Simulation summary

uncovered TiN(100) compared with amorphous SiO₂ having an OH density of 4.1 nm⁻², initial uptake of RuO4 after the inhibitor thiophene (100 Pa; a full layer wherever it stays), P_prec = 10 Pa; transition-state theory on rev-vdW-DF2//r2SCAN+rVV10 (no better than guessing on published processes) (remark: this method missed its lab check on sticking probabilities; first steps on ideal surfaces, not a film's selectivity; one patch of a glass that a learned potential made; the limits are for a further step that takes 1 s or no time; the slab has a lower form; this approach missed its lab check on selectivity); lower limit of lg(r_TiN(100)/r_SiO₂) at 150 °C 12.2; lower limit of lg(r_TiN(100)/r_SiO₂) at 250 °C 10.7; lower limit of lg(r_TiN(100)/r_SiO₂) at 350 °C 9.6; upper limit of lg(R_TiN(100)/R_SiO₂) at T = 150 °C 24.7; upper limit of lg(R_TiN(100)/R_SiO₂) at T = 250 °C 23.1; upper limit of lg(R_TiN(100)/R_SiO₂) at T = 350 °C 21.9